Ge4SPoTe2 [Fmm2] by HSE06 hybrid DFT => maximum distance from Po to its first-shell neighbors 3.149 Å